| compound | symmetry | system | method | remark | change in the relaxed work of separation per Al atom (its segregation energy from the crystal to the new surface, negative if it embrittles) [eV] | relative change in the relaxed work of separation (from the pure crystal's) [%] |
|---|---|---|---|---|---|---|
| cubic Cu | Fm-3m | brittle cleavage along a (111) sheet of Al solutes occupying Cu lattice sites, Al areal density 9.04 nm⁻², i.e. 1 per 2 in-plane primitive cells, uncharged cell, interlayer spacing 2.06 Å at the cut | RPBE on rescaled r2SCAN geometries | the same calculation in r2SCAN missed its lab check | -0.14 | -8.7 |